Computed values

compound, system, functional, remark, result
B in the Cu (fcc) Σ7 (111) twist grain boundary, "interstitial solute, areal density 0.86 nm⁻²", PBEsol + Landauer transport, the same calculation in r2SCAN missed its lab check on pure metals' clean boundaries; the solute changed the boundary's structure; may not be converged, specific resistance added to the clean boundary's 0.030 fΩ m²; specific resistance 0.136 fΩ m²; mean electron reflection probability 13.1 %; Landauer conductance per area 0.9684 ×10¹⁵ S/m²
"interstitial C at an asymmetric Σ75 (3 -4 0)/(2 -11 10) GB in fcc Ir, 52.2°", "site no. 3 of 160 in order of increasing energy from a machine-learning potential, 0.9 solutes per nm²", PBEsol+SOC + Landauer transport, the same calculation in r2SCAN missed its lab check on pure metals' clean boundaries, specific resistance added to the clean boundary's 0.002 fΩ m²; specific resistance 0.613 fΩ m²; mean electron reflection probability (incident from the (3 -4 0) grain) 54.6 %; mean electron reflection probability (incident from the (2 -11 10) grain) 54.0 %; Landauer conductance per area 0.8847 ×10¹⁵ S/m²
Cl at the Σ = 5 (310)[001] symmetric tilt grain boundary in bcc W, "W-site substitution, solute areal density 6.3 nm⁻²", r2SCAN + Landauer transport, this method missed its lab check on pure metals' clean boundaries; the solute changed the boundary's structure; may not be converged, specific resistance added to the clean boundary's 1.12 fΩ m²; specific resistance 2.25 fΩ m²; mean electron reflection probability 66.2 %; Landauer conductance per area 0.2941 ×10¹⁵ S/m²